Calculated properties

Formula; Symmetry; Functional; Remark; ΔHf [eV per atom]; measured
PbSiO3; Pm-3m; MS2; doubtful: it includes the strain energy of another functional's geometry; -2.0; PbSiO3 (phase not stated): formation enthalpy = -1145.7 kJ/mol, or -2.3749 eV/atom (298 K)